DFT results

Formula; Symmetry; Functional; D(E_F) [per eV per atom]
Ta4Cr2Ge3C3; C2/c; DFT-r2SCAN; 0.44
MoMn4Ir; F-43m; DFT-r2SCAN; 0.75